Simulation summary

formula, symmetry, method, spin-wave stiffness coefficient [meV Å²], micromagnetic exchange stiffness [pJ/m]
YCo3ZnB, No. 191, r2SCAN, 581, 6.9
FeIrSi, Pnma, r2SCAN, 286, 8.3
Ti2CoGa2, No. 141, r2SCAN, 484, 1.6
Rb2CrI4, No. 139, r2SCAN, 204, 1.1
Ba2CaSbO6, No. 148, r2SCAN, 660, 1.7
Ba3YFe2O8, No. 164, r2SCAN, 97, 1.5
V2Ni3Ga, No. 65, r2SCAN, 450, 11
SrCaF5, No. 123, r2SCAN, 199, 0.87
fcc Pd, -, r2SCAN, 983, 11
Hf2MnCu, No. 123, r2SCAN, 1290, 15
Y2Co3Ge, No. 194, r2SCAN, 441, 6.3
VCrRuGe, F-43m, r2SCAN, 2100, 16
AgFeO3, No. 148, r2SCAN, 635, 14
Zr6CoCu, No. 139, r2SCAN, 876, 2.4
Ca2AlRhO6, No. 12, r2SCAN, 190, 1.4
Pd4Ag, Immm, r2SCAN, 700, 4.3
CaBiCr2O8, F222, r2SCAN, 675, 1.6
Ba3Sc2TaO9, P-3m1, r2SCAN, 718, 1.3
V3Fe4Zn, No. 166, r2SCAN, 842, 16
K3Na2AlF9, No. 164, r2SCAN, 113, 0.22
Rb2NaMnBr6, No. 225, r2SCAN, 300, 1.6
Zr2CrCo3, No. 166, r2SCAN, 379, 8.7
K4NaMg3F12, No. 229, r2SCAN, 434, 0.65
Ba2LaF8, I4/mmm, r2SCAN, 154, 0.36
Ba4Ru3O10, No. 139, r2SCAN, 148, 1.6
Nb6VPt, Pm-3, r2SCAN, 463, 2.1
Cs2NaHgF6, No. 225, r2SCAN, 386, 0.86
Ni5S4, I-42m, r2SCAN, 254, 0.91
CsCoFe2Cl8, No. 2, r2SCAN, 83, 0.61
YSc3Ga2, No. 26, r2SCAN, 676, 4.4
PtCrO4, No. 109, r2SCAN, 309, 4.1
BaBiOsO6, No. 149, r2SCAN, 711, 1.9